According to PBEsol on HSE06 geometries, chlorine on the carbon site neighboring arsenic on the silicon site in 4H-SiC (4H polytype, charge +1, spin 1/2, on the hexagonal site of C and the hexagonal site of Si, about Cs symmetry, nucleus: Cl with 3 Si at 2.20 to 2.45 Å, part of the defect, 2.45 Å from the atom with the most spin) (remark: the isotropic part lacks core polarization; in a test radical the isotropic part was over 25% off the all-electron value) has a ³⁵Cl isotropic HFCC of 78.5 MHz and an A_aniso(³⁵Cl) (A∥ = A_iso + 2A_aniso) of 2.19 MHz. According to PBEsol on HSE06 geometries, Cl on O's site next to interstitial F in monoclinic ZrO2 in P21/c (charge +1, spin 1/2, on the O site with 3 Zr at a mean 2.09 Å, about C1 symmetry, nucleus: Cl with 1 O at 2.21 Å, 4 Zr at 2.47 to 2.92 Å and 1 F at 2.49 Å, part of the defect, 2.21 Å from the atom with the most spin) (remark: this charge is never the stable one; the isotropic part lacks core polarization; in a test radical the isotropic part was over 25% off the all-electron value) has a ³⁵Cl isotropic HFCC of 73.6 MHz and an A_aniso(³⁵Cl) (A∥ = A_iso + 2A_aniso) of 53.3 MHz. At the hybrid DFT (HSE06) level, zirconium on the aluminum site neighboring chlorine on the oxygen site in alpha-Al2O3 in No. 167 (charge +1, spin 1/2, about C1 symmetry, nucleus: Cl with 3 Al at 2.13 to 2.27 Å and 1 Zr at 2.39 Å, part of the defect, 2.39 Å from the atom with the most spin) (remark: the isotropic part lacks core polarization; in a test radical the isotropic part was over 25% off the all-electron value) shows a ³⁵Cl isotropic HFCC of -1.48 MHz and an A_aniso(³⁵Cl) (A∥ = A_iso + 2A_aniso) of 1.20 MHz.